When La3Zn (P4/mmm) is calculated with PBEsol, the in-plane ρλ product is 10.74 10⁻¹⁶ Ω m² and the bulk resistivity × MFP, c direction is 14.54 10⁻¹⁶ Ω m². When Ba2Au (R-3m) is calculated with r2SCAN, the in-plane ρλ product is 26.73 10⁻¹⁶ Ω m² and the bulk resistivity × MFP, c direction is 20.23 10⁻¹⁶ Ω m². We ran SG4 on Al2Ni (#164) and found that its in-plane ρλ product is 9.867 10⁻¹⁶ Ω m² and its bulk resistivity × MFP, c direction is 9.138 10⁻¹⁶ Ω m². When CaPt3P (I4mm) is calculated with PBEsol, the in-plane ρλ product is 17.82 10⁻¹⁶ Ω m², the bulk resistivity × MFP, c direction is 9.484 10⁻¹⁶ Ω m², the Hill-averaged Poisson ratio is 0.340, the longitudinal wave velocity of the polycrystalline aggregate is 4.382 km s⁻¹, the vt (polycrystal) is 2.158 km s⁻¹ and the Debye temperature (elastic) is 280.0 K. We ran PBEsol on Ga2InZn (#166) (in the InGa2Al lattice) and found that its in-plane ρλ product is 6.370 10⁻¹⁶ Ω m² and its bulk resistivity × MFP, c direction is 6.465 10⁻¹⁶ Ω m². When MgTiPdIn (P4mm) (on the lattice of MgTiCuIn) is calculated with PBEsol, the in-plane ρλ product is 13.92 10⁻¹⁶ Ω m² and the bulk resistivity × MFP, c direction is 9.055 10⁻¹⁶ Ω m². We ran r2SCAN on CuPt (#129) and found that its in-plane ρλ product is 6.278 10⁻¹⁶ Ω m² and its bulk resistivity × MFP, c direction is 12.69 10⁻¹⁶ Ω m². When CuPd2Ta (#139) is calculated with PBEsol, the in-plane ρλ product is 20.23 10⁻¹⁶ Ω m², the bulk resistivity × MFP, c direction is 22.49 10⁻¹⁶ Ω m² and the Hill-averaged Poisson ratio is 0.340.